DFT results

According to DFT (LDA), the (110) surface of CoFe [Pm-3m] (11.7 Å film) has a work function of 5.2 eV.
According to DFT (LDA), Li2AuGa [F-43m, cubic] has an electronic DOS in a window of about ±0.2 eV centered on the Fermi energy of 0.298 states/eV per atom and an avg. Fermi velocity vF of 10.27 10⁵ m/s.
According to PET-OMat-S (machine-learned potential), a substitutional Sn impurity at the Al site (site 5 of 5) in WMoAl10 [P312, trigonal] (1 in 30) has a ΔE_sub of 1.2 eV.
According to MACE-MPA-0 (machine-learned potential), the (010) InI surface [Cmcm, orthorhombic] (6.2 Å film) has a surface energy of 0.0 J m-2.
At the rev-vdW-DF2 level, a freestanding sheet of LuTlPI [R3m, rhombohedral] (2 layers) shows a calculated bandgap energy of 1.4 eV.
At the DFT-PBE level, TaNbAl6 [C2/m, monoclinic] shows an a of 9.424 angstrom, a b lattice parameter of 3.854 angstrom, a lattice parameter c of 7.709 angstrom and a β (conventional cell) of 114.1 deg.
According to DFT-PBEsol, CaNi2Si2 [I4/mmm, tetragonal] has a formation energy per atom of -0.7 eV/atom.
According to DFT-PBE, GaAlN2 [R-3m, rhombohedral] has an a of 2.951 angstrom and a lattice parameter c of 14.46 angstrom.
According to PBE+D3, a neutral P-on-Al antisite in In2Al2As3P [Fmm2] (40-atom cell, from the pure elements) (remark: doubtful: it includes the strain energy of another functional's geometry) has an energy of formation of 2.5 eV.
According to DFT-PBEsol, a neutral interstitial H atom in Hf2Zr2TiN5 [R3m, rhombohedral] (40-atom cell) has an electronic DOS in a window of about ±0.4 eV centered on the Fermi energy of 0.314 states/eV per atom.
At the DFT-PBEsol level, the (010) surface of TiSe [Pnma] (3.4 Å film) shows a surface energy of 0.8 J m-2.
At the WC level, a substitutional Al impurity at the Sn site (next to 5 S and 1 Se) in Sn2S3Se [Ima2, orthorhombic] (1 in 8) (remark: doubtful: it includes the strain energy of another functional's geometry) shows a ΔE_sub of -0.7 eV.
According to HSE06@PBE, a freestanding sheet of monoclinic InSe (2 layers) has a calculated Eg (direct) of 2.300 eV. In the lab, bulk InSe (rhombohedral, R3m) shows a smallest direct gap of 1.35 eV.
At the DFT-PBEsol level, a substitutional I impurity at the Se site (site 2 of 3) in a sheet of W2Mo2S5Se3 (16.7% I) (remark: doubtful) shows an electron affinity of 3.7 eV.
At the DFT-HSE06 level, the (010) InGaS2Te surface [Imm2, orthorhombic] (15.0 Å film) shows a calculated Eg (direct) of 2.763 eV.
According to MACE-MPA-0+D3(BJ) (machine-learned potential), Ge2SiN4 [P21/m, monoclinic] has an atomic volume of 12 Å³ per atom.
According to DFT-PBEsol, the (010) surface of AlB2N3 [Cc] (12.1 Å film) has an ionisation energy of 5.4 eV.
At the PBEsol+D3(BJ) level, neutral antisite Pb on the Sn sublattice in PbSnO3 [Cmcm, orthorhombic] (30-atom cell, from the pure elements) (remark: doubtful: it includes the strain energy of another functional's geometry) shows an energy of formation of 2.4 eV.
At the DFT-PBEsol level, Ca substituting for K in K2ZrO3 [Pnma] (1 in 8) shows a ΔE_sub of -0.3 eV.
According to DFT-r2SCAN, a substitutional N impurity at the O site (site 2 of 3) in TiGe3O8 [C2/m, monoclinic] (12.5% N) has a total spin magnetic moment of the cell of 1 μB and a highest spin moment of any atom of 0.636 μB.
At the DFT-PBEsol level, a neutral Li interstitial in NbSi3C4 [P3m1] (32-atom cell) shows an electronic DOS in a window of about ±0.4 eV centered on the Fermi energy of 0.331 states/eV per atom.
According to PET-MAD-S 1.6 (machine-learned potential), the (0001) Li3Bi surface [P63/mmc, hexagonal] (4.3 Å film) has a surface energy of 0.4 J m-2.
At the DFT-PBE level, the (100) Ba2TiMnSb4 surface [I-4m2, tetragonal] (11.1 Å film) (remark: doubtful) shows an average distance from each atom to its closest neighbor of 2.981 angstrom, a z_max − z_min of the slab's atomic positions of 9.200 angstrom and a shortest interatomic distance d_min of 2.621 angstrom.
According to EAM (force field), L12 PdPt3 has a bulk modulus K of 284 GPa.